| Crystal | Case | Functional | Solution energy of Ru on the Mo site [eV] | Heat of solution of ruthenium on the molybdenum sublattice at the solubility limit [eV] | ΔV per Ru-for-Mo substitution [Å3] |
|---|---|---|---|---|---|
| bcc molybdenum | dilute-limit Ru incorporation | r2SCAN | 0.65 | 0.72 | -1.9 |